GGA-PBEsol predicts that a neutral N interstitial in YNi4In (F-43m) (24-atom cell) has a D(E) averaged from about 0.4 eV below to about 0.4 eV above EF of 0.773 states/eV per atom.